GGA-PBEsol run on Fe2MnNi9 (No. 164), +1.5% equibiaxial strain in (0001) finished: magnetization M = 1.2 μ_B/atom
GGA-PBE run on Mn7Ni8Sn (No. 166) finished: magnetization M = 1.9 μ_B/atom
r²SCAN run on CoRh (No. 187) finished: magnetization M = 1.1 μ_B/atom
LDA run on MnFe2PtPd8 (Pmm2) finished: magnetization M = 1.1 μ_B/atom
rVV10 run on Mn2PCl (P3m1) finished: magnetization M = 0.1 μ_B/atom
LDA run on Ag3Co2CuSn2 (No. 38), uniaxial strain ε = +3% along [100] finished: magnetization M = 0.3 μ_B/atom
LDA run on Al5NiW2 (No. 123) finished: magnetization M = 0.0 μ_B/atom
vdW-DF-C09 run on Cs2TlMnCl6 (Fm-3m) finished: magnetization M = 0.4 μ_B/atom
GGA-PBE run on Cr2Rh3Sb (No. 164) finished: magnetization M = 1.3 μ_B/atom
GGA-PBEsol run on Be3Ti (No. 166) finished: magnetization M = 0.2 μ_B/atom
LDA run on MoNiSi (No. 216) finished: magnetization M = 0.4 μ_B/atom
PBE+U run on Al4GdIn4Mn4 (No. 139) finished: magnetization M = 0.2 μ_B/atom